- Lu2CI2 (space group R-3m, rhombohedral): r2SCAN+rVV10 energy of formation -1.17 eV per atom
- Pd5CaSiAs2 (space group Cmcm, orthorhombic): r2SCAN+rVV10 energy of formation -0.62 eV per atom